Calculated properties

Within SCAN+rVV10, the strontium ruthenium sulfide Sr2RuS4 (I4/mmm) (at 2 gigapascals) is found to have a density of states within about 0.2 eV of the Fermi energy of 0.607 states/eV per atom. Within DFT (r2SCAN), the V-Nb-Sn compound VNb5Sn2 (P-4m2) (biaxial ε∥ = +0.8%, (100) plane) (remark: doubtful: the cells may differ in a second way, such as a distortion that only some of them made, so their differences needn't come from the stated change) is found to have a density of states within about 0.2 eV of the Fermi energy of 1.267 states/eV per atom, an E(ε) − E(0) of -0.647 meV per atom and an average of the two in-plane principal stresses (tension taken as positive) of 1.333 GPa. Within DFT (r2SCAN), WTi2Se6 (P-6m2) is found to have a density of states within about 0.2 eV of the Fermi energy of 0.257 states/eV per atom. the Sr-Pd-Ag compound Sr2PdAg (P21/m) was studied in DFT-PBEsol, where its density of states within about 0.2 eV of the Fermi energy equals 0.499 states/eV per atom. the indium calcium germanide In2CaGe (Fm-3m) (fixed Li2CaGe cell) was studied in HSEsol, where its density of states within about 0.2 eV of the Fermi energy equals 0.352 states/eV per atom, its mean Fermi velocity ⟨vF⟩ equals 10.66 10⁵ m/s, its C11 equals 115.1 GPa, its C12 equals 189.5 GPa and its C44 equals 60.94 GPa. Nb2Ti3Mo4 (P-3m1) was studied in rSCAN, where its density of states within about 0.2 eV of the Fermi energy equals 1.028 states/eV per atom. SrMnZnSb (P4/nmm) was studied in DFT-PBEsol (remark: not the ground state), where its density of states within about 0.2 eV of the Fermi energy equals 0.589 states/eV per atom, its spin polarization P close to the Fermi level equals -27.80 %, its VRH shear modulus G equals 11.93 GPa, its E_Hill equals 32.99 GPa, its C11 equals 63.41 GPa and its C12 equals 40.41 GPa. Within DFT (LDA), Ti2PdSb3 (P-4m2) is found to have a density of states within about 0.2 eV of the Fermi energy of 0.766 states/eV per atom. Within DFT (r2SCAN), the Ca-In-Sn compound CaInSn4 (Immm) is found to have a density of states within about 0.2 eV of the Fermi energy of 0.431 states/eV per atom. Within GW (G₀W₀@PBE), Sc2RuIr (Fm-3m) is found to have a density of states within about 0.2 eV of the Fermi energy of 0.514 states/eV per atom and a mean Fermi velocity ⟨vF⟩ of 6.838 10⁵ m/s. the Au-Ag compound Au8Ag (I4/mmm) (-1% [110] uniaxial strain) was studied in DFT (r2SCAN), where its density of states within about 0.2 eV of the Fermi energy equals 0.237 states/eV per atom. uranium borocarbide (UBC) (Cmcm) (biaxial ε∥ = +0.8%, (001) plane) was studied in DFT-PBEsol, where its density of states within about 0.2 eV of the Fermi energy equals 1.155 states/eV per atom, its E(ε) − E(0) equals 2.292 meV per atom and its average of the two in-plane principal stresses (tension taken as positive) equals 3.704 GPa. LaRhAl4Si2 (P4/mmm) was studied in r²SCAN+SOC, where its density of states within about 0.2 eV of the Fermi energy equals 0.284 states/eV per atom. Ru2CoSi (F-43m) (on the lattice of Fe2CoSi) was studied in optB88-vdW, where its density of states within about 0.2 eV of the Fermi energy equals 1.215 states/eV per atom, its mean Fermi velocity ⟨vF⟩ equals 2.101 10⁵ m/s, its spin polarization P close to the Fermi level equals -38.75 % and its maximum local spin moment equals 0.982 Bohr magnetons. Within rMGGAC, the Na-Zn compound Na3Zn (Fm-3m) is found to have a density of states within about 0.2 eV of the Fermi energy of 0.442 states/eV per atom and a mean Fermi velocity ⟨vF⟩ of 8.097 10⁵ m/s. the Nb-Rh compound NbRh (P4/mmm) was studied in LDA (VWN), where its density of states within about 0.2 eV of the Fermi energy equals 0.810 states/eV per atom and its mean Fermi velocity ⟨vF⟩ equals 6.199 10⁵ m/s. lanthanum bismuthide (LaBi) (P4/mmm) was studied in SCAN (remark: doubtful), where its density of states within about 0.2 eV of the Fermi energy equals 0.391 states/eV per atom and its mean Fermi velocity ⟨vF⟩ equals 3.754 10⁵ m/s. the Co-Ni-Cu-Sn compound Co2NiCu3Sn2 (Pm) was studied in DFT (LDA), where its density of states within about 0.2 eV of the Fermi energy equals 0.808 states/eV per atom, its spin polarization P close to the Fermi level equals -34.21 % and its maximum local spin moment equals 0.842 Bohr magnetons. AgInSe2 (R-3m) (on the lattice of AgBiSe2) was studied in WC, where its density of states within about 0.2 eV of the Fermi energy equals 0.313 states/eV per atom and its mean Fermi velocity ⟨vF⟩ equals 3.817 10⁵ m/s. Within DFT-PBEsol, the strontium cobalt oxide SrCo2O3 (Cmmm) (+3.38% [001]/[010] shear strain) is found to have a density of states within about 0.2 eV of the Fermi energy of 0.855 states/eV per atom, a spin polarization P close to the Fermi level of -73.78 %, an E(ε) − E(0) of 1.108 meV per atom and a stress in shear of 0.826 GPa. Within HISS, the Sr-Pd-Ag compound Sr2Pd2Ag (Immm) is found to have a density of states within about 0.2 eV of the Fermi energy of 0.262 states/eV per atom. Within AM05, the indium boride InB2 (P6/mmm) is found to have a density of states within about 0.2 eV of the Fermi energy of 0.271 states/eV per atom and a mean Fermi velocity ⟨vF⟩ of 12.80 10⁵ m/s. Within PBEsol+SOC, the Zr-Co-Ga compound ZrCoGa5 (P4/mmm) is found to have a density of states within about 0.2 eV of the Fermi energy of 0.377 states/eV per atom. Within MS1, the Pd-Ag compound PdAg (Pmmn) (remark: doubtful: the average over energy may be far from the value at the Fermi level itself, and can even change the other way) is found to have a density of states within about 0.2 eV of the Fermi energy of 0.665 states/eV per atom. MnN2Se2 (P-3m1) was studied in LAK, where its density of states within about 0.2 eV of the Fermi energy equals 0.128 states/eV per atom, its spin polarization P close to the Fermi level equals 98.61 % and its maximum local spin moment equals 3.429 Bohr magnetons. Si3Te4 (R-3m) was studied in rev-vdW-DF2, where its density of states within about 0.2 eV of the Fermi energy equals 0.432 states/eV per atom. Within MS2, RuCuAl4 (P4/mmm) (+1.5% biaxial strain in the (001) plane) is found to have a density of states within about 0.2 eV of the Fermi energy of 0.439 states/eV per atom. Within DFT-PBEsol, the Cu-In-Sn compound Cu4In2Sn (R-3m) (at 6 gigapascals) is found to have a density of states within about 0.2 eV of the Fermi energy of 0.333 states/eV per atom. Within DFT-PBEsol, the cobalt iron nickel sulfide Co2FeNiS6 (R3) (-0.75% [0001] uniaxial strain) is found to have a density of states within about 0.2 eV of the Fermi energy of 0.459 states/eV per atom, an E(ε) − E(0) of 0.328 meV per atom and a σ_uniaxial (tensile > 0) of -0.871 GPa. Within TASK, GaIn4AsSb4 (R3m) is found to have a density of states within about 0.2 eV of the Fermi energy of 0.042 states/eV per atom. the Y-Hg-Al compound YHg2Al2 (I4/mmm) was studied in DFT-PBEsol, where its density of states within about 0.2 eV of the Fermi energy equals 0.270 states/eV per atom. Within r²SCAN+rVV10, a sheet of Nb2S3Te (uniaxially strained by +0.8% along a shortest lattice vector) is found to have a density of states within about 0.2 eV of the Fermi energy of 0.736 states/eV per atom.